crystal  symmetry  case  functional  remark  ionization energy [eV]  measured
NiAs-type BaO  No. 194  (10-10) surface plane, 9.7 Å film  r²SCAN  -  1.79  BaO (Fm-3m): ionisation energy = 5 eV (photoemission threshold)
GaBNP  -  2D sheet  optPBE-vdW  -  5.55  -
Rb₅H₃Cl₂  No. 12  (100) surface plane, 18.7 Å film  PBEsol  -  2.69  -
KPbBi  No. 186  (10-10) surface plane, 4.0 Å film  PBEsol  -  4.14  -
Sn₃S₄Se₂  No. 146  2D sheet, 2 layers  LDA  doubtful  6.33  -
InBiS₂  No. 11  (010) surface plane, 11.1 Å film  r2SCAN+SOC  -  5.37  -
BeZnS2  I-42d  (110) surface, 5.4 Å film  HSE06  -  7.04  -
Sn₂HgS₃  No. 139  (100) surface plane, 3.9 Å film  PBEsol  -  5.36  -
ordered Hg₀.₂₅Zn₀.₇₅Te  No. 8  (010) surface plane, 10.9 Å film  PBEsol  -  5.08  -
tetragonal GdNbO₄  -  (001) surface plane, 8.3 Å film  HSE06  -  8.19  -
ScOCl  Pmmn  sheet, 2 layers  SG4  -  8.14  -
Hf₂ZrSnS₈  No. 12  2D sheet, 3 layers  HSE06+D3(BJ)  -  7.17  -
BaH₂TeO₂F₄  No. 31  (100) surface plane, 16.4 Å film  r2SCAN+D3(BJ)-ATM  -  7.18  -
BaZnOS  P3m1  (11-20) surface, 6.0 Å film  HSE06  -  5.11  -
GaAl₃As₂Sb₂  No. 156  (11-20) surface plane, 8.3 Å film  HSE06  -  5.53  -
ramsdellite TiO2  Pnma  (100) surface, 18.8 Å film  HSE06  -  9.06  TiO2 (phase not stated): ionisation energy = 7.3 eV
CsRbBr2F2  I4mm  (100) surface, 6.2 Å film  PBEsol  -  4.38  -
GaAlSSe₂  No. 9  (010) surface plane, 23.0 Å film  r²SCAN  -  6.20  -
KAt  No. 225  (110) surface plane, 12.7 Å film  TM  -  5.03  -
Na2TlNbO4  I-42m  (100) surface, 8.8 Å film  PBEsol  -  6.13  -
beta-NaBH₄  No. 137  (001) surface plane, 11.6 Å film  r²SCAN  -  7.10  -
Cs₂Cu₂SSe  No. 38  (010) surface plane, 8.0 Å film  r²SCAN  -  2.65  -
GaAlBi2  R3m  (11-20) surface, 11.2 Å film  HISS  -  4.66  -
Cs₂HgSnTe₄  No. 121  (100) surface plane, 9.0 Å film  PBEsol  -  5.11  -
IrP₂  No. 14  (010) surface plane, 14.5 Å film  r²SCAN  -  5.10  -
Ag₂GeS₂Te  No. 44  (010) surface plane, 5.9 Å film  r2SCAN+D3(BJ)  -  5.11  -
PbZrF6  -  (110) film, about 9 Å thick  WC  -  8.48  -
IrSbAs  No. 14  (100) surface plane, 11.6 Å film  r²SCAN  -  4.92  -
CsC₂N₅  No. 15  (001) surface plane, 6.0 Å film  PBEsol  -  6.56  -
Fr₅HF₄  No. 87  (001) surface plane, 9.2 Å film  r2SCAN+D4  -  3.32  -
Zn₃S₂Se  No. 156  (11-20) surface plane, 5.8 Å film  PBEsol  -  5.87  -
Hf₂PtSe₄Te₂  -  2D sheet  mTASK  doubtful  4.93  -